- HfMoN2 (P-6m2): PET-MAD-S 1.6 (machine-learned potential) Hill shear modulus 154.4 GPa, Hill Young's modulus EH 378.2 GPa, elastic modulus C11 438.2 GPa, elastic modulus C12 140.4 GPa, elastic modulus C13 96.37 GPa, elastic modulus C33 519.1 GPa
- C4Si3Ta (Cm), neutral Va_Si defect (site 3 of 3), periodic cell with 24 atoms: MS2 (remark: doubtful: a label or description may not fit the structure that was computed) electronic DOS in a window of about ±0.4 eV centered on the Fermi energy 0.251 states/eV per atom